DFT results

Crystal	Symmetry	System	expt.	Method	Remark	Result
Ba₂TiTaO₆	P4/mmm	+1.6% uniaxial strain along [001]	-	revPBE	-	density of states within about 0.2 eV of the Fermi level 0.261 states/eV per atom; energy relative to the unstrained cell 2.277 meV/atom; uniaxial stress, positive in tension 2.998 GPa
cubic perovskite BaTiO₃	-	-1% biaxial strain in the (001) plane	unstrained BaTiO3 (Pm-3m): band gap 3.41 eV (thermal gap from high-temperature equilibrium conductivity (above 600 C), conductivity minimum vs PO2)	GW (G0W0 from PBE)	-	calculated band gap 3.0 eV
cinnabar-type HgSe	P3221	+0.75% biaxial strain in the (0001) plane	unstrained HgSe (F-43m): band gap 0.0 eV (zero-gap material)	GW (G0W0 from PBE)	-	calculated smallest direct gap 1.233 eV
Al2PAs	R3m	-	-	GGA-PBE	without LO-TO splitting	highest zone-center phonon 408 cm⁻¹